First-principles data

YPdAu2 (Pmmn), (001) slab by DFT-r2SCAN => electron work function 4.45 eV
NbW3Mo2 (Imma), (013) slab by DFT-r2SCAN => electron work function 4.07 eV
Sc5Ga2Sb (I4/mcm), (001) surface by r2SCAN+rVV10 => electron work function 3.91 eV
Fe6Ga2Al (C2/m), (10-1) slab by DFT-r2SCAN => electron work function 3.94 eV
InV2Cl6 (P-31m), (10-12) slab by DFT-r2SCAN => electron work function 5.26 eV
Ni2B (I4/mcm), (211) slab, NM calculation by DFT-r2SCAN => electron work function 5.23 eV
Co13Ir2 (P-1), (212) surface by DFT-r2SCAN => electron work function 5.13 eV
Nd2IrAg (P21/m), (100) surface by DFT-r2SCAN => electron work function 2.76 eV
Pd8GaSn2 (P4/mmm), (112) slab by DFT-r2SCAN => electron work function 4.63 eV
Mg2Hg (Pnma), (210) slab by r2SCAN+rVV10 => electron work function 3.96 eV
Zr2Ni2Cu (Immm), (101) slab, NM calculation by DFT-r2SCAN => electron work function 3.36 eV
β-TiCu3, (012) slab by DFT-r2SCAN => electron work function 4.68 eV
TlAs (C2/m), (401) slab by DFT-r2SCAN => electron work function 3.65 eV
Pd6Cd2H (Fm-3m), (110) slab by DFT-r2SCAN => electron work function 4.64 eV
TiVP (Pnma), (112) slab by DFT-r2SCAN => electron work function 4.05 eV
Mn3Cu13 (Im-3m), (111) surface by DFT-r2SCAN => electron work function 4.65 eV